Crystal & Space group & System & Theory & Result \\
\hline
Ta₂Mo₁₃ & P-1 & V_Mo⁰ (site 4 of 7), 30-atom host supercell & DFT-PBEsol & DOS near EF (about ±0.4 eV) 0.628 states/eV per atom \\
LaTi₂AlO₆ & Pmc2₁ & V_Al⁰, 40-atom host supercell & hybrid DFT (HSE06) & DOS near EF (about ±0.4 eV) 0.208 states/eV per atom \\
HfCo₄Zn₈ & C2/m & Hᵢ⁰, 26-atom host supercell & DFT (LDA) & DOS near EF (about ±0.4 eV) 0.747 states/eV per atom; spin polarisation of the electronic states near the Fermi level -30.67 %; total magnetization of the cell 6.782 Bohr magnetons; largest local magnetic moment (spin contribution) 0.916 Bohr magnetons \\
Sr₂Ga₆Al₇Si & P1 & intermediate defect pair & hybrid DFT (HSE06) & DOS near EF (about ±0.4 eV) 0.225 states/eV per atom \\